Calculated properties

nitrided SiO2/4H-SiC (polar faces), Si atom (bonded to 1 H at 1.47 Å, 2 O at 1.63 to 1.64 Å and 1 N at 1.72 Å; bonded to the added H; 1.8 Å into the amorphous SiO2 from the interface at the Si face (0001) of 4H-SiC) at an O vacancy with added H (charge -1; 1.6 Å into the amorphous SiO2 from the interface at the Si face (0001) of 4H-SiC) in a stack by HSE06 ΔSCF (remark: atoms' shifts narrowly missed their lab check; one small model of the interface; a lower structure may be missing; the frozen core made Si's shifts 12% too large in test molecules; includes this model's interface dipole) → Si 2p core-level shift relative to the mean binding energy inside defect-free 4H-SiC 0.75 eV